Calculated properties

r²SCAN predicts that Sn2P2S6 in P21/c (at 300 K) has a cubic anharmonic force as a percentage of the harmonic force at classical thermal displacements of 17, a % of heat-carrying phonon scattering from 4ph processes of 24 and a 100 × κ_C/(κ_P + κ_C) of 38.